Computed values

When the reaction AlH2(iPr-amd)* → AlH(iPr-amd)* + H* on Al/Cu-terminated η2-CuAl(001) (axes b < c < a) (iPr-amd: N,N'-diisopropylacetamidinate) is calculated with harmonic transition-state theory on RPBE//rev-vdW-DF2, the log10 of the forward rate constant in s⁻¹ at 200 °C is 4.4, the log10 of the forward rate constant in s⁻¹ at 300 °C is 6.0, the log10 of the forward rate constant in s⁻¹ at 400 °C is 7.2, the log10 k_b (s⁻¹ per site, unit coverages) at 300 °C is 9.7 and the log10 of the reaction probability per incident gas molecule at 300 °C is -10.0.
When InGaZnO4 (R3m) with Sb on 11.1% of the Zn sites (1.4×10²¹ cm⁻³) (crystal with Ga and Zn in separate layers, periodic array of neutral dopants, at the undoped r2SCAN lattice, site symmetry m, no spin-orbit coupling) is calculated with TASK on r²SCAN geometries (remark: not checked against measurements; another form is close in energy, and other methods may prefer it), the E_F − E_C (undoped host with the same number of electrons in jellium) is 1.262 eV.
We ran rev-vdW-DF2 on an ordered monolayer of the alkyne C12H5F17 (R-C≡CH → RCC* + ½ H2, R = 1H,1H,2H,2H-perfluorodecyl) on clean gold (111) surface (coverage 3.43 molecules nm⁻², 1 per surface cell) (remark: this kind of calculation missed its lab check; such changes were mostly too negative; without the herringbone reconstruction) and found that its work function change upon coating is -0.39 eV.
When an F atom (bonded to S, and to Zr of the surface) of intact adsorbed SF6 on hydroxylated monoclinic ZrO₂(1̄11) surface (4.5 bridging OH/nm²) (surface concentration Γ = 0.75 nm⁻²) is calculated with r²SCAN ΔSCF on r²SCAN+rVV10 geometries (remark: not checked against measurements), the F 1s CLS in the initial-state approximation, relative to F bonded to S in isolated SF₆ molecules is 0.46 eV.
When an In atom (bonded to 6 O; 3.47 Å from the defect) at an O vacancy holding one H (charge -1; as H on metal; the missing O was bonded to 1 In and 3 Zn; nearest metals Zn at 1.7 Å, Zn at 1.9 Å, In at 2.1 Å, Zn at 2.6 Å and Zn at 2.9 Å) in amorphous ternary oxide containing indium and zinc in a mole ratio of 1 to 5 is calculated with LAK on r²SCAN geometries (remark: such values missed their lab check, which had only other elements; a learned potential made the glass; it may ionize in a larger cell; metals trap two of the electrons, and in HSE06 such forms are almost never as stable as charge +1), the QCC C_Q for In-115 is 209 MHz.
When the appearance of Cl⁺ from gaseous GaCl₂(NC₄H₈) under electron impact (co-products: GaCl(NC₄H₈) + 2 e⁻) (ligand: pyrrolidino) is calculated with CCSD(T)//ωB97X-D3(BJ) (remark: not checked against measurements), the E_th (thermochemical, 0 K) is 17.29 eV.
We ran DFT-HSE06 on the In(Ga)–Li(Ga) pair in monoclinic gallium(III) oxide (defect charge -1, S = 1/2, Ga positions (4 × O, d_avg = 1.84 Å) and (6 × O, d_avg = 2.00 Å), ~C1 point symmetry) and found that its net unpaired spin on all gallium atoms combined is -0.01 electrons, its net unpaired spin on all indium atoms combined is 0.00 electrons, its net unpaired spin on all lithium atoms combined is 0.00 electrons and its net unpaired spin on all oxygen atoms combined is 1.02 electrons.
When an unsupported 1.09-nm-thick nanosheet with (001) faces, made of hafnium disilicide in Cmcm, orthorhombic (number of atomic layers N = 6) is calculated with PBEsol + non-self-consistent spin-orbit coupling on rescaled r²SCAN geometries, the DOS at E_F is 0.224 states/(eV atom).
We ran PBE0-D3(BJ) on r²SCAN+rVV10 geometries on the reaction Ga-O + NH3 → Ga-NH2 + H-O of one molecule with one Ga-O bond in amorphous InGaZnO4 (at one 1.85 Å bond picked for a low product, with the attacked Ga bonded to 5 O, and the leaving O to 1 Ga and 2 In at angles of 97° and 150° to the bond) (remark: barely checked against measurements; a learned potential made the glass; other bonds change too; probably about 0.2 eV too low, to judge by coupled cluster on molecules; the search is unsure in glasses with a metal; the attacked bond doesn't fully break; includes a lasting rearrangement of the glass) and found that its barrier height ΔE‡ relative to the infinitely separated molecule and glass is 1.29 eV.
When an unsupported 1.26-nm-thick nanosheet with (001) faces, made of iridium monosilicide in Pnma, orthorhombic ([100] transport at 300 K, 16 atomic layers, two Si-terminated surfaces with an as-cut outer Si–Ir interlayer distance of 0.89 Å) is calculated with PBEsol + non-self-consistent spin-orbit coupling on rescaled r²SCAN geometries (remark: not checked against measurements), the ballistic conductance per unit width is 3.23 G₀/nm, the specific ballistic conductance G_b/A is 0.200 ×10¹⁵ S/m², the per-area ballistic conductance ratio (G/A)/(G/A)_bulk is 1.04 and the σ/σ_bulk in the constant relaxation time approximation with τ = τ_bulk is 0.733.
When the N(O)–V(O) pair in zircon (ZrSiO₄) (charge -1, atom: Zr with 1 N at 2.12 Å and 6 O at 2.16 to 2.31 Å, 2.1 Å from the defect) is calculated with PBEsol ΔSCF on r²SCAN geometries (remark: such values missed their lab check, which had only other elements), the binding-energy shift of the Zr 3d photoemission peak from its position in the defect-free material is -1.06 eV.
When gaseous Se(iPr)Cl (name: chloro(isopropyl)selenium) is calculated with G0W0@ωB97X-D3(BJ)//ωB97X-D3(BJ), the binding energy of the occupied level numbered 7 from the HOMO, degenerate sets counted once is 14.2 eV, the binding energy of the occupied level numbered 8 from the HOMO, degenerate sets counted once is 14.7 eV, the binding energy of the occupied level numbered 9 from the HOMO, degenerate sets counted once is 15.6 eV, the binding energy of the occupied level numbered 10 from the HOMO, degenerate sets counted once is 16.2 eV and the binding energy of the occupied level numbered 11 from the HOMO, degenerate sets counted once is 19.1 eV.
When an Al atom (bonded to 4 N at 1.89 to 1.91 Å; 3.9 Å from the defect's centre; 1.6 Å into the Al0.25Ga0.75N from the interface at the Ga face (0001) of GaN) at interstitial H (charge +1; 0.2 Å into the Al0.25Ga0.75N from the interface at the Ga face (0001) of GaN) in a stack of Al₀.₂₅Ga₀.₇₅N coherently grown on (0001)-oriented GaN is calculated with PBEsol ΔSCF on HSE06 geometries (remark: atoms' shifts narrowly missed their lab check; one small model of the interface; the alloy is an ordered stand-in; the frozen core made Al's shifts 12% off in test molecules), the Al 2p core-level shift (CLS) referenced to the same atom in the defect-free cell is 0.25 eV, the Al 2p binding-energy shift excluding final-state screening, vs. the same atom with no defect is 0.24 eV and the final-state (screening) contribution to the Al 2p binding energy shift relative to the same atom in the defect-free structure is 0.01 eV.
We ran r²SCAN+rVV10//rev-vdW-DF2 on H transfer from adsorbed Hacac to the Ir(100) surface to form adsorbed acetylacetonate (Hacac: acetylacetone (enol), acac: acetylacetonate) (remark: the same calculation in rev-vdW-DF2 missed its lab check) and found that its barrier height from the adsorbed reactant to the transition state is 0.91 eV and its E_a,app (from the gas-phase reactant) is -1.83 eV.
We ran PBEsol on HSE06 geometries on the B(Si)–Si(N) pair in β-silicon nitride (charge +1, spin 1/2, on the N site with 3 Si at a mean 1.73 Å, about C1 symmetry, nucleus: N with 1 B at 1.55 Å and 2 Si at 1.74 to 1.75 Å, 2.54 Å from the atom with the most spin) and found that its isotropic ¹⁴N hfcc is 17.2 MHz, its ¹⁴N anisotropic hyperfine constant b (A∥ = a + 2b) is 5.82 MHz, its ¹⁴N quadrupole coupling constant e²qQ/h is -1.82 MHz and its Voronoi atomic spin population ρ is 0.116 electrons.
We ran r²SCAN on HSE06 geometries on the La(Hf)–Ta(Hf) pair in HZO in Pc, monoclinic (polar orthorhombic phase, Hf and Zr in alternate (001) planes, charge -1, spin 1/2, about C1 symmetry, nucleus: Zr with 7 O at 2.04 to 2.26 Å, 3.45 Å from the atom with the most spin) (remark: hardly checked against measurements for such a metal; the isotropic part is numerically unsure by about 3 MHz; the isotropic part lacks core polarization; in a test radical the isotropic part was over 25% off the all-electron value) and found that its ⁹¹Zr isotropic hyperfine coupling constant is -6.41 MHz.